Calculations on antipolar orthorhombic (Pbca) HfO2 with Sn on 6.25% of the cation sites (stress-free, one quasi-random Hf30Sn2O64 cell) with r2SCAN+rVV10 (remark: not checked against measurements) yield a pseudocubic short-axis length of 4.991 angstrom, a middle pseudocubic lattice parameter of 5.048 angstrom and a longest cell edge in the pseudocubic setting of 5.217 angstrom.

Calculations on one In atom on free-standing monolayer graphene with a single-hexagon pore of six missing atoms (where it lands) with r2SCAN+rVV10 (remark: this method missed its lab check) yield a normal distance to the central plane of the 2D layer of 0.00 angstrom.

With r²SCAN, we obtain for a Zn atom (bonded to 4 O; 3.31 Å from the defect) at an O vacancy holding one H (charge +1; as H on metal; the missing O was bonded to 2 Ga and 2 Zn; nearest metals Ga at 1.9 Å, Zn at 2.1 Å, Zn at 2.5 Å, Ga at 3.0 Å and Zn at 3.1 Å) in non-crystalline In–Ga–Zn oxide with [In]:[Ga]:[Zn] = 1:3:6 (remark: not checked against measurements; a learned potential made the glass; without the cell's charged background, about 0.2 eV higher per unit of positive charge; with the core hole its sign may differ) a Zn 1s XPS binding energy shift (initial-state approximation) referenced to the mean of all Zn sites in the defect-free film of -0.19 eV and a Zn 1s BE shift (initial state only, same atom, defective minus pristine) of -0.16 eV.

Calculations on a surface O atom (bonded to 2 Si, and to Hf of the adsorbate; 1.4 Å below the adsorbate-free surface's top heavy atom; one of 2 alike) beside intact adsorbed HfF4 on a-SiO<sub>2</sub> with CH<sub>3</sub> bonded to surface Si at 4.1 groups/nm² (coverage 0.69 per nm²) with r2SCAN on r2SCAN+rVV10 geometries (remark: one small patch, and a learned potential made the glass) yield a Bader atomic charge q(O) in the electronic ground state of -1.61 e, an atoms-in-molecules (AIM) charge on O with the core vacancy present and its charge counted of -0.93 e and a range (max − min) of O 1s shifts over like atoms in the initial-state approximation of 0.18 eV.

With rev-vdW-DF2, we obtain for the reaction C2H4* → 2 CH2* on Si-terminated tetragonal MoSi2(112) (remark: not checked against measurements) a reaction energy for separately adsorbed reactants and products of 0.15 eV.

With r2SCAN-D4//ωB97X-D3(BJ), we obtain for the gas-phase dissociative electron attachment e⁻ + IrCp(CO)(N2) → Ir(CO)(N2) + Cp⁻ (remark: not checked against measurements) a 0 K thermochemical limit for the reaction of 1.75 eV.

Calculations on solid Ga(C5H10NOS)(Et)2 (C5H10NOS has SMILES CCN(CC)C(=O)[S-]) (molecular crystal, space group P21/c, 4 formula units per primitive cell, hypothetical packing copied from the In analogue) with rev-vdW-DF2 yield a mean bond length ⟨d(Ga–S)⟩ of 2.386 angstrom, a mean bond length ⟨d(Ga–C)⟩ of 1.989 angstrom, a nearest C–H distance between neighboring molecules of 2.63 angstrom, a nearest S–O distance between neighboring molecules of 3.15 angstrom, a nearest H–H distance between neighbouring molecules of 2.16 angstrom and a nearest Ga–O distance between neighboring molecules of 2.09 angstrom.

Calculations on an isolated pair of neutral Ge and Tl atoms (lowest electronic state found, head-on collision, by centre-of-mass energy) with scalar-relativistic ωB97M-V (remark: not checked against measurements; lacks spin-orbit coupling, which matters here) yield a minimum internuclear distance at a collision energy of 1 eV of 2.029 angstrom, a minimum internuclear distance at a collision energy of 3 eV of 1.899 angstrom, a minimum internuclear distance at a collision energy of 10 eV of 1.674 angstrom, a minimum internuclear distance at a collision energy of 30 eV of 1.436 angstrom and a minimum internuclear distance at a collision energy of 100 eV of 1.167 angstrom.

With PW6B95-D3(BJ)//ωB97X-D3(BJ), we obtain for the product complex of the gas-phase protolysis Ir(MeCp)(cod) + HI → Ir(cod)I + MeCpH (singlet; MeCpH: 1-methylcyclopentadiene, cod: 1,5-cyclooctadiene) (remark: not checked against measurements) a H − H(separated reactants) at 298 K of -52.8 kJ mol⁻¹.

With PBE0-D3(BJ)//ωB97X-D3(BJ), we obtain for O⁺ fragment ion production via e⁻ + PbOF<sub>2</sub> → PbF<sub>2</sub> + O⁺ + 2e⁻ in the gas phase (remark: not checked against measurements) a 0 K thermochemical limit for the reaction of 14.28 eV.

With HSE06+D3(BJ)//r2SCAN+rVV10, we obtain for a 6-atom Mo cluster on a free monolayer of MoS2, with one top S in 16 missing (lowest form found, unreacted with the surface) (remark: the same calculation in r2SCAN+rVV10 missed its lab check; each separated part has a vacancy of its own; rests on an intact structure that is metastable against reacting with the surface; the program warned about an electronic state) an energy to split into supported clusters of 4 and 2 atoms of -0.05 eV.

With LAK on r2SCAN geometries, we obtain for heavily phosphorus-doped 3C-SiC (F-43m) with 0.926% silicon-site substitution (4.5×10²⁰ cm⁻³) (periodic array of neutral dopants, at the undoped r2SCAN lattice, no spin-orbit coupling) (remark: the same calculation in HSE06 missed its lab check) an optical mass for the same number of electrons added to the frozen bands of the undoped host of 0.337 m_0 and an unscreened Drude plasma frequency of the pure host with equivalent rigid-band electron doping of 1.35 eV.

With harmonic transition-state theory on RPBE//rev-vdW-DF2, we obtain for the reaction HF* + O* → OH* + F* on Rh(111) a log10(k<sub>rev</sub>/s⁻¹) at 300 °C, per site at unit coverages of 13.1.

With rev-vdW-DF2, we obtain for CH<sub>3</sub>CH<sub>2</sub>CHC(ads) on NbSi<sub>2</sub>(10-12) with Si termination a q<sub>ads</sub> (Bader) of -1.39 e, a Δφ on adsorption at 1.53 nm² per adsorbate of -0.33 eV and a highest harmonic vibrational frequency of the adsorbate of 3012 cm-1.

Calculations on B–O bond cleavage in BF<sub>2</sub>-OSi(OH)<sub>3</sub> (a borosilicate glass cluster model) by OH⁻ in aqueous solution (3 further explicit waters, etchant at 1 mol/L, associative path) with ωB97M-V/SMD//B3LYP-D4 (remark: this method missed its lab check; no saddle was found, so a constrained structure stands in for it) yield an electronic energy ΔE of transition state 1 (2 hydrogen transfers and B–O bond formation) referenced to the free reactants of -100.4 kJ mol⁻¹ and an electronic energy change from the isolated reactants to transition state 2 (B-O bond dissociation) of -87.6 kJ mol⁻¹.

Calculations on a free pair of neutral silicon and argon atoms (lowest electronic state found, relative to the separate atoms) with scalar-relativistic Hartree-Fock (remark: not checked against measurements) yield a potential energy of interaction with the atoms 0.15 Å apart of 9135.6 eV, a potential energy of interaction with the atoms 0.2 Å apart of 5275.9 eV, a potential energy of interaction with the atoms 0.25 Å apart of 3320.2 eV, a potential energy of interaction with the atoms 0.3 Å apart of 2256.3 eV, a potential energy of interaction with the atoms 0.35 Å apart of 1640.1 eV and a potential energy of interaction with the atoms 0.4 Å apart of 1199.8 eV.